{"formula": "rhombohedral Mg1 Mn1 O6 Ti2", "sg": "R3, no. 146", "xc": "r2SCAN+U", "ω_max [cm⁻¹]": 757, "highest zone-center longitudinal optical phonon frequency [cm⁻¹]": 757, "mean vibrational frequency [cm⁻¹]": 381, "Θ_D from the first moment of the phonon DOS [K]": 731, "max. phononic bandgap width [cm⁻¹]": 8, "zero-point vibrational energy (ZPVE) [meV per atom]": 70.8}
{"formula": "tetragonal Fe2 O1 Te3 Zn2", "sg": "P-4m2, no. 115", "xc": "r2SCAN", "ω_max [cm⁻¹]": 348, "highest zone-center longitudinal optical phonon frequency [cm⁻¹]": 340}
{"formula": "monoclinic Zn(H2PO4)2·2H2O", "sg": "P2_1/c, no. 14", "xc": "r2SCAN+rVV10", "ω_max [cm⁻¹]": 3406, "highest zone-center longitudinal optical phonon frequency [cm⁻¹]": 3406, "mean vibrational frequency [cm⁻¹]": 928, "Θ_D from the first moment of the phonon DOS [K]": 1779, "max. phononic bandgap width [cm⁻¹]": 1094, "zero-point vibrational energy (ZPVE) [meV per atom]": 172.5}
{"formula": "monoclinic As2 Ca1", "sg": "P2_1/m, no. 11", "xc": "r2SCAN", "remark": "may be too low, without LO-TO splitting", "ω_max [cm⁻¹]": 263}
{"formula": "NiAs-type CuSn", "sg": "P6_3/mmc, no. 194", "xc": "r2SCAN", "ω_max [cm⁻¹]": 238, "mean vibrational frequency [cm⁻¹]": 129, "Θ_D from the first moment of the phonon DOS [K]": 247, "max. phononic bandgap width [cm⁻¹]": 0, "zero-point vibrational energy (ZPVE) [meV per atom]": 23.9, "mass-specific isochoric heat capacity at 298 K [J g⁻¹ K⁻¹]": 0.264}
{"formula": "InAlSb2", "sg": "P-4m2", "xc": "r2SCAN+rVV10", "ω_max [cm⁻¹]": 323, "highest zone-center longitudinal optical phonon frequency [cm⁻¹]": 322, "mean vibrational frequency [cm⁻¹]": 158, "Θ_D from the first moment of the phonon DOS [K]": 302, "max. phononic bandgap width [cm⁻¹]": 80, "zero-point vibrational energy (ZPVE) [meV per atom]": 29.3}
{"formula": "monoclinic Ag2 Cu1 O4 Pt1", "sg": "P2/m, no. 10", "xc": "r2SCAN", "ω_max [cm⁻¹]": 684, "mean vibrational frequency [cm⁻¹]": 313, "Θ_D from the first moment of the phonon DOS [K]": 601, "max. phononic bandgap width [cm⁻¹]": 22, "zero-point vibrational energy (ZPVE) [meV per atom]": 58.3, "mass-specific isochoric heat capacity at 298 K [J g⁻¹ K⁻¹]": 0.294}
{"formula": "tetragonal Ge1 O4 Ti1", "sg": "I-4m2, no. 119", "xc": "r2SCAN", "ω_max [cm⁻¹]": 846, "highest zone-center longitudinal optical phonon frequency [cm⁻¹]": 846, "mean vibrational frequency [cm⁻¹]": 423, "Θ_D from the first moment of the phonon DOS [K]": 812, "max. phononic bandgap width [cm⁻¹]": 10, "zero-point vibrational energy (ZPVE) [meV per atom]": 78.7}
{"formula": "tetragonal gadolinium fluorosulfide (GdSF)", "sg": "P4/nmm, no. 129", "xc": "r2SCAN", "ω_max [cm⁻¹]": 420, "highest zone-center longitudinal optical phonon frequency [cm⁻¹]": 412, "mean vibrational frequency [cm⁻¹]": 213, "Θ_D from the first moment of the phonon DOS [K]": 408, "max. phononic bandgap width [cm⁻¹]": 10, "zero-point vibrational energy (ZPVE) [meV per atom]": 39.6}
{"formula": "cubic Cu2 In1 La1", "sg": "Fm-3m, no. 225", "xc": "r2SCAN", "ω_max [cm⁻¹]": 154, "mean vibrational frequency [cm⁻¹]": 96, "Θ_D from the first moment of the phonon DOS [K]": 185, "max. phononic bandgap width [cm⁻¹]": 27, "zero-point vibrational energy (ZPVE) [meV per atom]": 17.9, "mass-specific isochoric heat capacity at 298 K [J g⁻¹ K⁻¹]": 0.257}
{"formula": "triclinic Ga2 Se2 Te2 Zn1", "sg": "P1, no. 1", "xc": "r2SCAN+rVV10", "ω_max [cm⁻¹]": 259, "highest zone-center longitudinal optical phonon frequency [cm⁻¹]": 259, "mean vibrational frequency [cm⁻¹]": 144, "Θ_D from the first moment of the phonon DOS [K]": 276, "max. phononic bandgap width [cm⁻¹]": 0, "zero-point vibrational energy (ZPVE) [meV per atom]": 26.7}
{"formula": "trigonal Bi1 La1 O6 Sn1", "sg": "P-31c, no. 163", "xc": "r2SCAN", "ω_max [cm⁻¹]": 634, "mean vibrational frequency [cm⁻¹]": 326, "Θ_D from the first moment of the phonon DOS [K]": 626, "max. phononic bandgap width [cm⁻¹]": 66, "zero-point vibrational energy (ZPVE) [meV per atom]": 60.7, "mass-specific isochoric heat capacity at 298 K [J g⁻¹ K⁻¹]": 0.315}
{"formula": "CuCoAlSe4", "sg": "P4122", "xc": "r2SCAN", "ω_max [cm⁻¹]": 329, "mean vibrational frequency [cm⁻¹]": 179, "Θ_D from the first moment of the phonon DOS [K]": 344, "max. phononic bandgap width [cm⁻¹]": 16, "zero-point vibrational energy (ZPVE) [meV per atom]": 33.3, "mass-specific isochoric heat capacity at 298 K [J g⁻¹ K⁻¹]": 0.350}
{"formula": "α-Si3N4", "sg": "P31c", "xc": "r2SCAN", "ω_max [cm⁻¹]": 1126, "highest zone-center longitudinal optical phonon frequency [cm⁻¹]": 1126, "mean vibrational frequency [cm⁻¹]": 625, "Θ_D from the first moment of the phonon DOS [K]": 1199, "max. phononic bandgap width [cm⁻¹]": 121, "zero-point vibrational energy (ZPVE) [meV per atom]": 116.2, "observed": "Si3N4 (phase not stated): Debye temperature 1248 K"}
{"formula": "Cd2TeS", "sg": "P-4m2", "xc": "r2SCAN+rVV10", "ω_max [cm⁻¹]": 275, "highest zone-center longitudinal optical phonon frequency [cm⁻¹]": 272, "mean vibrational frequency [cm⁻¹]": 134, "Θ_D from the first moment of the phonon DOS [K]": 258, "max. phononic bandgap width [cm⁻¹]": 62, "zero-point vibrational energy (ZPVE) [meV per atom]": 25.0}
{"formula": "hexagonal La2 O9 Si3", "sg": "P6_3/m, no. 176", "xc": "r2SCAN", "ω_max [cm⁻¹]": 1088, "highest zone-center longitudinal optical phonon frequency [cm⁻¹]": 1088, "mean vibrational frequency [cm⁻¹]": 455, "Θ_D from the first moment of the phonon DOS [K]": 874, "max. phononic bandgap width [cm⁻¹]": 117, "zero-point vibrational energy (ZPVE) [meV per atom]": 84.7}
{"formula": "CaTa4O11", "sg": "P6322", "xc": "r2SCAN", "ω_max [cm⁻¹]": 913, "highest zone-center longitudinal optical phonon frequency [cm⁻¹]": 908, "mean vibrational frequency [cm⁻¹]": 374, "Θ_D from the first moment of the phonon DOS [K]": 717, "max. phononic bandgap width [cm⁻¹]": 20, "zero-point vibrational energy (ZPVE) [meV per atom]": 69.5}
{"formula": "monoclinic Rh1 Sb1 Se4", "sg": "C2/m, no. 12", "xc": "r2SCAN+rVV10", "ω_max [cm⁻¹]": 262, "highest zone-center longitudinal optical phonon frequency [cm⁻¹]": 262, "mean vibrational frequency [cm⁻¹]": 162, "Θ_D from the first moment of the phonon DOS [K]": 311, "max. phononic bandgap width [cm⁻¹]": 0, "zero-point vibrational energy (ZPVE) [meV per atom]": 30.2}
{"formula": "orthorhombic Cu2 Ge1 S2 Se1", "sg": "Imm2, no. 44", "xc": "r2SCAN", "remark": "may be too low, without LO-TO splitting", "ω_max [cm⁻¹]": 399}
{"formula": "tetragonal Bi16 O25", "sg": "I-42m, no. 121", "xc": "r2SCAN", "remark": "has imaginary modes; may be too low, without LO-TO splitting", "ω_max [cm⁻¹]": 655}
{"formula": "tetragonal gadolinium oxytelluride (Gd2O2Te)", "sg": "I4/mmm, no. 139", "xc": "r2SCAN", "ω_max [cm⁻¹]": 573, "highest zone-center longitudinal optical phonon frequency [cm⁻¹]": 532, "mean vibrational frequency [cm⁻¹]": 234, "Θ_D from the first moment of the phonon DOS [K]": 448, "max. phononic bandgap width [cm⁻¹]": 116, "zero-point vibrational energy (ZPVE) [meV per atom]": 43.5}
{"formula": "monoclinic barium zinc pyrovanadate (BaZnV2O7)", "sg": "P2_1/c, no. 14", "xc": "r2SCAN", "ω_max [cm⁻¹]": 990, "highest zone-center longitudinal optical phonon frequency [cm⁻¹]": 990, "mean vibrational frequency [cm⁻¹]": 370, "Θ_D from the first moment of the phonon DOS [K]": 709, "max. phononic bandgap width [cm⁻¹]": 176, "zero-point vibrational energy (ZPVE) [meV per atom]": 68.7}
{"formula": "monoclinic B1 Cu1 Se2", "sg": "C2/m, no. 12", "xc": "r2SCAN", "ω_max [cm⁻¹]": 1031, "mean vibrational frequency [cm⁻¹]": 261, "Θ_D from the first moment of the phonon DOS [K]": 500, "max. phononic bandgap width [cm⁻¹]": 383, "zero-point vibrational energy (ZPVE) [meV per atom]": 48.5, "mass-specific isochoric heat capacity at 298 K [J g⁻¹ K⁻¹]": 0.363}
{"formula": "tetragonal Bi1 Hf2 In1 Ni2", "sg": "I-42d, no. 122", "xc": "r2SCAN", "ω_max [cm⁻¹]": 240, "highest zone-center longitudinal optical phonon frequency [cm⁻¹]": 240, "mean vibrational frequency [cm⁻¹]": 151, "Θ_D from the first moment of the phonon DOS [K]": 289, "max. phononic bandgap width [cm⁻¹]": 25, "zero-point vibrational energy (ZPVE) [meV per atom]": 28.0}